DFT results

[r²SCAN+D3(BJ)] Hf2PtS6 [P-3m1], +2% uniaxial strain along [11-20], other dimensions held: E_strained − E_unstrained = 4.292 meV/atom, σ (uniaxial, tension positive) = 3.207 GPa
[HSE06] HgMg3S3Se [R3m]: computed E_g^dir = 2.116 eV
[r2SCAN] Cd3Sn2SeTe4 [I4mm]: computed energy band gap = 0.0 eV
[r2SCAN] PtFe2 [Fm-3m]: lowest ω_opt(Γ) (< 0 if imaginary) = 167.4 cm⁻¹
[PBEsol] NbCo2Cu [Fm-3m], (001) biaxial strain, ε = +1.5%: density of states N(E) averaged over approximately E_F ± 0.2 eV = 0.381 states/eV per atom, average v_F = 3.510 10⁵ m/s, E_strained − E_unstrained = 1.877 meV/atom, average in-plane stress (tensile positive) = 2.047 GPa
[HSE06] Mg2Y2LuIn [P-3m1]: cell volume per atom = 26 Å³ per atom
[PET-OMAD-S (machine-learned potential)] CaCdAl4 [F-43m]: cell volume per atom = 20 Å³ per atom
[PBEsol] Li2CdGeSe2Te2 [C2] (remark: doubtful): ⟨ε_∞⟩ = 7.847, isotropically averaged refractive index n(λ → ∞) = 2.801
[PBE0+SOC] OsSi4As4 [P1]: computed energy band gap = 2.5 eV
[LDA] Ba2Au [Fm-3m]: E_f = -0.5 eV per atom
[r2SCAN] Ta2CuAs4 [P-4m2]: mass per unit volume = 9.890 g/cm3, mean nearest-neighbor separation = 2.535 Å, lattice constant a = 3.671 Å, lattice parameter c = 9.034 Å, ⟨d⟩ from the Ta site to its 10 NNs = 2.818 Å
[HSE06] Rb2KTlI4 [P2/m]: computed energy band gap = 4.3 eV
[PBEsol] GaAl2P2As [I-4m2]: E_f = -0.5 eV per atom
[r2SCAN] Hf2GaN [P63/mmc]: E_f = -1.2 eV per atom
[LDA] TiPtCuZn [I-4m2] (remark: doubtful: it includes the strain energy of another functional's geometry): E_f = -0.5 eV per atom
[r²SCAN-L] WInO4 [P2_1/c], -1.2% uniaxial deformation along [100]: computed energy band gap = 0.0 eV
[r²SCAN+rVV10] ordered GeSe0.5Te0.5 [R3m], (0001) biaxial strain, ε = +3%: computed energy band gap = 0.6 eV
[HSE06] Sc3PtRh2Ga3 [P-62m]: density of states N(E) averaged over approximately E_F ± 0.2 eV = 0.517 states/eV per atom
[r2SCAN] ZrMoRu [I4mm]: ab-plane ρ × λ = 10.01 10⁻¹⁶ Ω m², ρλ along the c-axis = 19.09 10⁻¹⁶ Ω m²
[r²SCAN+D3(BJ)] Ga3SeS2 [P-1]: mass per unit volume = 4.306 g/cm3, mean nearest-neighbor separation = 2.352 Å, lattice constant a = 6.312 Å, lattice constant b = 6.313 Å, lattice parameter c = 8.157 Å, mean S–neighbor distance (3 nearest neighbors) = 2.334 Å
[HSE12] Be2ZnSSe2 [Cmc2_1]: computed energy band gap = 4.5 eV
[r2SCAN] Fe5Ga [Cmmm]: net spin moment = 2.2 μB per atom
[r2SCAN] wurtzite ZnSe [P63mc], -4.5% biaxial strain in the (10-10) plane: computed energy band gap = 2.0 eV [measured: unstrained ZnSe (wurtzite, P63mc): band gap 2.83 eV (300 K, direct)]
[TASK] Mg3TeS2 [Cmc2_1]: average electron effective mass = 0.28 m0
[PBEsol] WPd6Zn [P4/mmm]: c33 = 284.7 GPa, c44 = 114.1 GPa, isotropic Poisson ratio (VRH) = 0.308, speed of sound (longitudinal, polycrystalline) = 5.125 km/s, aggregate shear-wave velocity V_S = 2.700 km/s, elastic Debye temperature θ_D = 369.3 K
[r2SCAN] RbO [Cmce]: maximum phonon frequency at Γ (simulation cell) = 830.6 cm⁻¹
[PBEsol] Sc2YAl2N5 [R3m]: c44 = 141.6 GPa, isotropic Poisson ratio (VRH) = 0.229, speed of sound (longitudinal, polycrystalline) = 9.185 km/s, aggregate shear-wave velocity V_S = 5.444 km/s, elastic Debye temperature θ_D = 816.2 K
[PET-MAD-S 1.6 (machine-learned potential)] Pb3SeTe2 [Immm], constrained to the Ba3SeTe2 lattice: lowest ω_opt(Γ) (< 0 if imaginary) = -82.12 cm⁻¹
[PBEsol] BaRuGa3 [I4mm]: E_f = -0.3 eV per atom
[PBEsol] CdIn4P4Se [R3m] (remark: without LO-TO splitting): highest optical phonon frequency at Γ = 323 cm⁻¹
[PBEsol] ordered ZnS0.2Se0.8 [R3m]: cell volume per atom = 22 Å³ per atom
[PET-OMAD-S (machine-learned potential)] In5N2As2Sb [R3m] (remark: without LO-TO splitting): highest optical phonon frequency at Γ = 511 cm⁻¹